Calculations on dicopper tin trisulfide [Cc, #9] (-1% [001] uniaxial strain) with DFT (r2SCAN) yield a strain energy per atom of 0.509 meV/atom and a longitudinal stress in uniaxial tension (+) or compression (−) of -0.806 GPa. Calculations on Sr2MnO3 [Immm] (+0.5% uniaxial strain along [010]) with DFT-PBEsol (remark: without LO-TO splitting) yield a highest Γ-point phonon frequency of 522 cm^-1. Calculations on H₄SnNI₃ [R3, #146] (at the lattice parameters of H₄SnNBr₃) with DFT (r2SCAN) (remark: without LO-TO splitting) yield a highest Γ-point phonon frequency of 3390 cm^-1. With HLE16, we obtain for AgHfNbO₅ [C2/c, #15] (at the lattice parameters of AgHfVO₅) a calculated band gap of 3.00 eV. With DFT-PBEsol, we obtain for Al₄NAs₂Sb [I-4, #82] an elastic constant C44 of 55.59 GPa, a polycrystalline Poisson's ratio ν (Hill average) of 0.287, a longitudinal acoustic velocity (polycrystalline average) of 5.865 km s⁻¹, a polycrystalline shear wave velocity of 3.203 km s⁻¹ and a Debye temperature from elastic constants of 391.2 K. Calculations on NaAgAl₂S₄ [I-4, #82] (+1% (001) biaxial strain) with HISS yield a lowest optical-branch frequency at the BZ center (negative for an imaginary mode) of 65.25 cm^-1. With MACE-MPA-0 (machine-learned potential), we obtain for MoPt₂Au₂ [P-3m1, #164] (+2% [1-100] uniaxial strain) a lowest optical-branch frequency at the BZ center (negative for an imaginary mode) of 23.78 cm^-1. With hybrid DFT (HSE06), we obtain for CaRuO₄ [I4₁/a, #88] a formation energy of -1.59 eV/atom.